{"compound": "Li2AlInSe4", "space_group": "I-4", "method": "HSE", "bulk modulus [GPa]": 37}